| compound | space group | system | theory | remark | result |
|---|---|---|---|---|---|
| rhombohedral Sb2Te3(0001)/cubic CdS(111)A | - | - | r2SCAN+rVV10 with HSE06 band edges | - | valence-band edge of Sb2Te3 above that of CdS 0.766 eV; conduction-band edge of Sb2Te3 above that of CdS -1.13 eV |
| cubic LaS(100) deposited on tetragonal Cu2WS4(001), lattice match 2 | - | - | r2SCAN+rVV10 | this method failed a lab check: work of separation | ideal work of separation (W_sep) 0.839 J m⁻² |
| orthorhombic Cu3Al(100) deposited on rhombohedral As(0001), lattice match 2 | - | - | r2SCAN+rVV10 | - | ideal work of separation (W_sep) 0.927 J m⁻²; shortest film–substrate distance 2.35 Å; work function difference (Cu3Al minus As) 0.508 eV |
| film of monoclinic CoGe(100) on tetragonal FeF2(101) | - | - | r2SCAN+rVV10 with HSE06 band edges | this method failed a lab check: a barrier's change between two metals on one substrate | φBn 2.11 eV; φBp 1.60 eV |
| cubic Na(110) deposited on tetragonal Y2BiO2(001), lattice match 2 | - | - | r2SCAN+rVV10 | - | ideal work of separation (W_sep) 1.43 J m⁻²; shortest film–substrate distance 3.03 Å; work function difference (Na minus Y2BiO2) -1.94 eV |
| MnFeAl4 | P4/mmm | partner: MgO(001) | PBEsol | - | work of adhesion to MgO(001) (PBEsol) 1.77 J m⁻²; PBEsol-calculated adhesion-to-cohesion ratio for contact with MgO(001) 0.61 |
| Cmce Ga(001) on Pm-3m LaCd(110) | - | - | r2SCAN+rVV10 | - | ideal work of separation (W_sep) 1.98 J m⁻²; shortest film–substrate distance 2.70 Å; work function difference (Ga minus LaCd) 0.988 eV |
| I-42m Ag2BaGeS4(110) on P-1 In4Sn3O12(001) | - | - | r2SCAN+rVV10 | - | ideal work of separation (W_sep) 1.49 J m⁻²; shortest film–substrate distance 2.21 Å; interface dipole -0.823 eV |